{"formula": "Ti5VGa6", "sg": "Immm, no. 71", "case": "Ga_{Ti}^{0} defect (site 2 of 3), 36-atom supercell, referenced to the pure elements", "xc": "PBEsol", "defect formation energy [eV]": 0.8}
{"formula": "MgMnPd14", "sg": "P4/mmm", "case": "neutral Pd vacancy (site 2 of 5), 32-atom cell, from the pure elements", "xc": "r²SCAN+rVV10", "remark": "doubtful: it includes the strain energy of another functional's geometry", "defect formation energy [eV]": 1.4}
{"formula": "PtPd14Bi", "sg": "Amm2, no. 38", "case": "Pt_{Pd}^{0} defect (site 2 of 7), 32-atom supercell, referenced to the pure elements", "xc": "rev-vdW-DF2", "remark": "doubtful: it includes the strain energy of another functional's geometry", "defect formation energy [eV]": 0.0}
{"formula": "Rh3Sn7", "sg": "Im-3m, no. 229", "case": "V_{Sn}^{0} defect (7-fold site), supercell of 40 atoms, under tin-rich conditions", "xc": "optB88-vdW", "remark": "doubtful: it includes the strain energy of another functional's geometry", "defect formation energy [eV]": 0.1}